[LC-ωPBE] CdPb3Ta4O14 [R-3m] (remark: doubtful: it includes the strain energy of another functional's geometry): Pb2Ta2O7–Cd2Ta2O7 mixing energy (Fd-3m endmembers as reference) = -29.09 meV per atom